Crystal & Case & Theory & Remark & Segregation energy relative to a substitutional site in bulk Cu (negative = favorable segregation) [eV] \\
\hline
fcc Cu Σ9 (221)[11̄0] symmetrical tilt grain boundary with In impurity & substituting for Cu 3.4 Å from the boundary plane, one solute atom per 0.77 nm² & r²SCAN & this method missed its lab check & -0.04 \\